Simulation summary

- gas-phase dissociative electron attachment e⁻ + SiF(NMe2)3 → SiF(NMe2)2 + NMe2⁻: ωB97M-V//ωB97X-D3(BJ) (remark: not checked against measurements) thermodynamic threshold (T = 0 K) 3.96 eV
- RuF(CO) + F⁺ + 2e⁻ channel in the electron ionization of gas-phase RuF2(CO): r2SCAN-D4//ωB97X-D3(BJ) (remark: not checked against measurements) thermodynamic threshold (T = 0 K) 21.99 eV